First-principles data

Calculations on Li₂Pd₂In (P4₁2₁2, #92) with DFT (r2SCAN) yield an average volume per atom of 15.1 Å^3/atom.
With DFT (r2SCAN), we obtain for Ca₂Ni₃Ga (C2/m, #12) a ΔEf of -0.27 eV/atom.
Calculations on SrAlTaO₅ (C2/c, #15) with DFT (r2SCAN) yield an electronic part of the relative permittivity at the r²SCAN level of 3.64.
With hybrid DFT (HSE06), we obtain for Ag2BiTeI3 (Pm) a calculated minimum direct energy gap of 2.08 eV.